supported Nb_5 cluster on bare m-HfO₂(-111), most stable horizontal arrangement by r²SCAN+rVV10 -> shortest Nb-Nb distance within the cluster 2.32 Å, shortest distance to a surface O atom 2.17 Å, net Bader charge on the cluster 1.32 e, net Hirshfeld spin moment on the cluster 0.8 μB, adhesion energy against the free cluster frozen in this shape (positive if bound) 9.83 eV
Nb_3 cluster on graphene, energetically preferred 3D or upright adsorption geometry by r²SCAN+rVV10 -> shortest Nb-Nb distance within the cluster 2.33 Å, shortest distance to a surface C atom 2.47 Å, net Bader charge on the cluster 1.05 e, net Hirshfeld spin moment on the cluster 1.3 μB, adhesion energy against the free cluster frozen in this shape (positive if bound) 2.23 eV